α-carbon monoxide (P2₁3); r2SCAN+D3(BJ); Hill-averaged Poisson ratio: 0.331